Calculated properties

According to HSE06 on r2SCAN geometries, an O atom (bonded to 3 In; 3.65 Å from the defect) at interstitial H (charge -1; as a hydroxyl; nearest metals In at 2.6 Å, In at 2.7 Å, In at 2.8 Å, In at 2.9 Å and In at 2.9 Å) in a-In-Zn-O (cation ratio In:Zn = 5:1) (remark: such values missed their lab check; a learned potential made the glass; it may ionize in a larger cell; metals trap two of the electrons, and in HSE06 such forms are almost never as stable as charge +1; includes a lasting rearrangement of the glass) has a ¹⁷O NMR quadrupolar coupling parameter C_Q of 6.47 MHz.
At the r2SCAN level, interstitial Cl in LaSi2 (I41/amd) shows a defect relaxation volume (216-site supercell) of 28.1 Å3, a shortest defect–Si distance of 2.63 Å and a Bader charge of the Cl defect atom of -0.81 e.
At the r2SCAN-D4//ωB97X-D3(BJ) level, the gas-phase reaction Hf(CH3O)(MeCp)2(CH3) + HOSiH2OSiH2OH → Hf(OSiH2OSiH2OH)(CH3O)(MeCp)(CH3) + MeCpH (second reactant: a molecular model of a pair of neighbouring silanols; surface modeled: silica; MeCpH: 1-methylcyclopentadiene) (remark: not checked against measurements; a proton relay through the neighboring OH wasn't searched, and can be far lower) shows a 298 K activation enthalpy for the singlet channel measured from the separated-reactant asymptote of 7.9 kJ mol⁻¹.
According to r2SCAN, chlorine interstitial (Cl_i) in amorphous Ga-Zn oxide with Ga:Zn = 5:1 (charge -1, as a chloride ion, with Cl bonded to Ga at 2.38 Å, Ga at 2.44 Å, Zn at 2.82 Å) (remark: a learned potential made the glass) has a maximum harmonic wavenumber ν̃_max of the defect atoms, host held fixed of 266 cm^-1 and a Bader partial charge on that chlorine of -0.64 e.
At the PBEsol on r2SCAN+rVV10 geometries level, Nb in place of Zr at the 180° domain wall on (010) in polar orthorhombic (Pca21) ZrO2 (with the tetragonal pattern reversed and the polar layers in register, which is locally Pbca, charge +1, defect at (0, 0, 0) of the non-polar parent's cell, one defect per 54 Å² of wall, wall moving with oxygen crossing the cation plane) (remark: not checked against measurements) shows a clean-wall barrier for an equal wall area of 0.650 eV.
At the r2SCAN with HSE06 band edges level, interstitial As in ScAl7N8 (Cm) (an ordered alloy, in the growth that favours it most, with chemical potentials relative to the elements of 0 eV for As) (remark: a lower state may be missing; the guest may have taken a host atom's site; not checked against measurements) shows a formation energy at the VBM for charge state -3 of 20.45 eV.
According to harmonic transition-state theory on RPBE//rev-vdW-DF2, SiH2OC(CF3)(CHC(CF3)(O))* → SiHOC(CF3)(CHC(CF3)(O))* + H* on Rh(111) (remark: no saddle, as the path falls straight to the products; a reactant or product has no intact minimum; further bonds break past the saddle) has a log10 of the reverse reaction rate per site in s⁻¹ at unit coverages and 300 °C of 11.4.
According to PBE0-D3(BJ), the gas-phase reaction TiF(NMe2)3 → TiF(NMe2)2 + NMe2 has a length of the Ti-N bond to the dissociating ligand before dissociation of 1.882 Å, an overall Wiberg-Mayer bond order between the leaving ligand and the rest of the complex of 1.01, a relaxed force constant of the breaking bond of 326 N/m, a q_Bader(LG), reactant (LG = leaving group) of -0.48 e and a non-ZPE-corrected dissociation energy to fragments in their unrelaxed geometries of 355 kJ mol⁻¹.
According to CCSD(T)//ωB97X-D3(BJ), the gas-phase dissociative electron attachment e⁻ + ZrCpCl → ZrCp + Cl⁻ (remark: not checked against measurements; a ground state's spin is unsure) has a thermochemical threshold at 0 K of 2.14 eV.
At the HSE06-D3(BJ)//r2SCAN+rVV10 level, the reaction Hf* + 4 F* + HNMe2(g) → Hf vacancy + HfF3(NMe2)(g) + HF(g) at a top Hf atom (originally bonded to 6 F) on amorphous HfF4 (1.39 nm² cell) (remark: r2SCAN+rVV10 missed its lab check on which materials etch; one site of one small amorphous model) shows a net reaction energy per atom removed of 3.76 eV.
According to r2SCAN+rVV10, the 8-formula-unit perovskite BaTiO3 cell containing 2 Al in place of Ti and 1 vacant O site (lowest-energy arrangement identified, zero stress, space group P4mm) (remark: not checked against measurements) has an average Ba–ligand bond length of 2.812 Å, a minimum first-shell bond length R_min of Ba of 2.759 Å, an effective co-ordination number of barium of 11.4, a maximum Ba displacement from the ideal position of 0.08 Å, an average Ti–ligand bond length of 1.962 Å and a minimum first-shell bond length R_min of Ti of 1.833 Å.
At the optB88-vdW//r2SCAN+rVV10 level, the reaction butanal → C4H7O* + H* (by C-H scission) on bare C54-TiSi2(001) slab (1.57 nm² supercell) (remark: not checked against measurements; other bonds change too; the slab has a lower form) shows a reaction energy before product desorption, relative to the separated reactants, with the surface annealed of -1.97 eV.
According to harmonic transition-state theory on r2SCAN+rVV10//rev-vdW-DF2, the reaction SiHF2* → SiF2* + H* on Ir(111) (remark: the same calculation in rev-vdW-DF2 missed its lab check on barriers; the saddle is mainly another motion than the bond's breaking) has a log10 k_f(200 °C) in s⁻¹ of 11.8, a log10 k_f(300 °C) in s⁻¹ of 11.8, a log10 k_f(400 °C) in s⁻¹ of 11.9 and a log10 of the reverse reaction rate per site in s⁻¹ at unit coverages and 300 °C of 1.6.
At the a collision-limit estimate on PBE0-D3(BJ) level, the gas-phase reaction BH(NMe2)2 → B(NMe2)2 + H (remark: not checked against measurements) shows a log10 of an upper bound on the high-pressure rate constant in s⁻¹ at 200 °C of -29.7, a log10 of an upper bound on the high-pressure rate constant in s⁻¹ at 300 °C of -21.5 and a log10 of an upper bound on the high-pressure rate constant in s⁻¹ at 400 °C of -15.8.
At the PBEsol level, the band of the symmetric Hf-Cl stretch of Cl bonded to Hf (one mode per cell) at the reacting site after the step Si-H* + HfCl4 → Si-HfCl3* + HCl on H–Si(110) (one Si–H bond per surface Si) (cell area 1.3 nm²) (remark: the product may have lower forms) shows a ν̃_harm of 380 cm^-1.
According to HSE06, Ru in an interstitial position in sinoite (Si2ON2) (each chemical potential set to the energy per atom of the pure element) (remark: a lower state may be missing; a hybrid suits this metal reservoir poorly; not checked against measurements) has a ΔH_f (E_F = E_VBM + E_g/2) of 4.90 eV, a favoured charge state with the Fermi energy at the middle of the band gap of 1 e, a formation energy at the VBM for charge state +2 of 0.05 eV, a formation energy at the VBM for charge state +1 of 1.60 eV, a formation energy at the VBM for charge state 0 of 5.11 eV and a formation energy at the VBM for charge state -1 of 9.20 eV.